Calculated properties

bismuth oxyselenide (Bi2O2Se) (I4/mmm), (001) facet, anti-ThCr2Si2-type structure, 18.4 Å slab, with a stepped cut in a cell of 3.89 × 7.79 Å / r2SCAN (remark: the clean faces are a reconstruction, which may need heat to form; may depend on the slab's thickness; may be a surface state) / ionization potential (IP) of the highest occupied state: 5.41 eV